DFT results

formula; symmetry; method; result
CoP3; Im-3; revTPSS; "isotropic shear modulus 122 GPa; isotropic Young's modulus 292 GPa; isotropic Poisson's ratio 0.194; elastic constant C11 337 GPa; elastic constant C12 70.1 GPa; elastic constant C13 70.1 GPa"
spinel Cr2NiO4; Fd-3m; HSEsol; "isotropic shear modulus 67.4 GPa; isotropic Young's modulus 182 GPa; isotropic Poisson's ratio 0.351"